[OFR2] La2Ni4P3 [I-4m2], neutral La interstitial, 36-atom cell: electronic density of states near the Fermi level (within about 0.4 eV) = 0.392 states/eV per atom
[BEEF-vdW] tetragonal InCuAu2 [I-4m2], indium-site mercury, site fraction 1/9: electronic density of states near the Fermi level (within about 0.4 eV) = 0.289 states/eV per atom
[HISS] tetragonal SnInHf4 [P4/mcc], hafnium-site zirconium, site fraction 1/16: electronic density of states near the Fermi level (within about 0.4 eV) = 0.470 states/eV per atom
[PBEsol] orthorhombic Ga8PdMg2 [Cmmm], gallium-site cadmium (site 1 of 3), site fraction 1/24: electronic density of states near the Fermi level (within about 0.4 eV) = 0.358 states/eV per atom
[PBEsol] Ti4GaN2 [Cmcm], Al substituting for Ga, 1 in 6: electronic density of states near the Fermi level (within about 0.4 eV) = 0.461 states/eV per atom
[LDA (VWN)] cubic perovskite NbBaO3 [Pm-3m]: electronic density of states near the Fermi level (within about 0.4 eV) = 0.248 states/eV per atom
[r2SCAN+SOC] orthorhombic GaPt3Ba2 [Pmm2]: electronic density of states near the Fermi level (within about 0.4 eV) = 0.498 states/eV per atom
[HISS] orthorhombic In5Pt [Fmmm], indium-site tin (site 2 of 3), site fraction 1/20: electronic density of states near the Fermi level (within about 0.4 eV) = 0.209 states/eV per atom
[PBEsol] Hf2Zr2Co2In5 [P2/m]: electronic density of states near the Fermi level (within about 0.4 eV) = 0.538 states/eV per atom
[optB88-vdW] δ-Al3Pd2, aluminum-site copper (11-fold site), 16.7% Cu doping: electronic density of states near the Fermi level (within about 0.4 eV) = 0.352 states/eV per atom
[vdW-DF3-opt2] Cu5Al [P3m1], Zn substituting for Al (site 1 of 2), 25% Zn: electronic density of states near the Fermi level (within about 0.4 eV) = 0.310 states/eV per atom
[HSE06] tetragonal AuRu2Y3 [P4/mmm], gold-site lithium, site fraction 1/4: electronic density of states near the Fermi level (within about 0.4 eV) = 0.425 states/eV per atom
[LDA] orthorhombic W3Ta2C5 [Amm2], neutral vacancy on the carbon sublattice (site 3 of 3), supercell of 30 atoms: electronic density of states near the Fermi level (within about 0.4 eV) = 0.440 states/eV per atom
[HSE06] tetragonal Ir4ZrMg3 [P4/mmm]: electronic density of states near the Fermi level (within about 0.4 eV) = 0.283 states/eV per atom
[HSE06] hexagonal PtCa2Ge3 [P6/mmm], germanium-site silicon, site fraction 1/12: electronic density of states near the Fermi level (within about 0.4 eV) = 0.201 states/eV per atom
[r2SCAN] tetragonal PdW4Ta5 [P4/mmm], neutral tantalum antisite on the tungsten site (8-fold site), supercell of 40 atoms: electronic density of states near the Fermi level (within about 0.4 eV) = 0.740 states/eV per atom
[rVV10] HfZrPtTe6 [P3m1], neutral Te vacancy (site 5 of 6), 36-atom cell: electronic density of states near the Fermi level (within about 0.4 eV) = 0.364 states/eV per atom
[r2SCAN] La4Ni3O8 [I4/mmm], Zn substituting for Ni (site 1 of 2), 1 in 6: electronic density of states near the Fermi level (within about 0.4 eV) = 0.101 states/eV per atom, spin polarization ratio near the Fermi energy = 25.13 %, total magnetic moment per cell = 3.99 Bohr magnetons, maximum atom-resolved spin moment = 0.885 Bohr magnetons
[r2SCAN+D3(BJ)] tetragonal AlPt9Nb2 [P4/mmm], platinum-site zinc (site 3 of 4), site fraction 1/18: electronic density of states near the Fermi level (within about 0.4 eV) = 0.712 states/eV per atom
[PBEsol] tetragonal Pd5Co3 [P4/mmm], cobalt-site iridium (site 2 of 2), 8.33% Ir doping: electronic density of states near the Fermi level (within about 0.4 eV) = 1.179 states/eV per atom, spin polarization ratio near the Fermi energy = -57.78 %, total magnetic moment per cell = 28.09 Bohr magnetons, maximum atom-resolved spin moment = 2.030 Bohr magnetons
[PBEsol] SrZn3Ga2 [P6/mmm], neutral Ga vacancy, 36-atom cell: electronic density of states near the Fermi level (within about 0.4 eV) = 0.334 states/eV per atom
[r2SCAN] tetragonal NbHf2Sb [P4/mmm]: electronic density of states near the Fermi level (within about 0.4 eV) = 0.616 states/eV per atom
[AM05] monoclinic Mo3Ti2Si4 [P21/c]: electronic density of states near the Fermi level (within about 0.4 eV) = 0.702 states/eV per atom
[HSE06] orthorhombic Pd5Si [Cmcm], silicon-site aluminum, site fraction 1/6: electronic density of states near the Fermi level (within about 0.4 eV) = 0.445 states/eV per atom